DFT results

Crystal, Space group, Method, Computed lowest direct bandgap [eV]
hexagonal TiSiC₂, P6₃mc, GW (G0W0 from PBE), 1.716